DFT results

We ran r2SCAN+U on BaMo6O10 (Pnma) and found that its formation energy is -1.93 eV per atom.